Calculated properties

Sc-site Mo at the [001] symmetric tilt Σ5 (310) boundary in the L1₂ intermetallic Al3Sc, substitutional at a Sc site 0.4 Å from the GB plane, one solute per 1.06 nm² | r2SCAN meta-GGA (remark: not checked against measurements) | E_seg relative to a substitutional site in bulk Al3Sc (negative if bound): -0.07 eV